Calculations on a gallium atom occupying a silicon lattice site (GaSi) in orthorhombic tridymite (silica) in C222₁ (1 in every 12 substituted) with PBE+D3 (remark: doubtful: it includes the strain energy of another functional's geometry) yield a ΔE_sub of 5.7 eV. With PET-OMAD-S+D3(BJ) (machine-learned potential), we obtain for a titanium atom occupying a gallium lattice site (TiGa) in monoclinic ordered YGa₀.₅Al₀.₅N₂ in P2/m (1 in every 4 substituted) a ΔE_sub of -3.1 eV. Calculations on a nitrogen atom occupying a carbon lattice site (NC) in hexagonal Si₂CGe in P6₃mc (1 in every 8 substituted) with PBE+D3 (remark: doubtful: it includes the strain energy of another functional's geometry) yield a ΔE_sub of -0.1 eV. Calculations on a silver atom occupying a zinc lattice site (AgZn) in rhombohedral ordered Cd₀.₅Zn₀.₅S₀.₅Se₀.₅ in R3m (1 in every 7 substituted) with PBE yield a ΔE_sub of 1.7 eV. With PET-OMAD-S (machine-learned potential), we obtain for a phosphorus atom occupying an arsenic lattice site (PAs) in a sheet of WAsBr (in-plane biaxial strain ε = +2%, substitution fraction 1/12) a ΔE_sub of -0.3 eV. With PBEsol, we obtain for an oxygen atom occupying a nitrogen lattice site (ON) in epsilon-tantalum nitride in P6̄2m (1 in every 18 substituted) a ΔE_sub of -0.5 eV. With r2SCAN, we obtain for a copper atom occupying a nickel lattice site (CuNi) in C15 ScNi₂ (1 in every 16 substituted) a ΔE_sub of 0.4 eV. Calculations on a germanium atom occupying an antimony lattice site (GeSb) in rhombohedral Ag₃SbSe₃ in R3c (1 in every 4 substituted) with MS2 (remark: doubtful: it includes the strain energy of another functional's geometry) yield a ΔE_sub of 0.3 eV.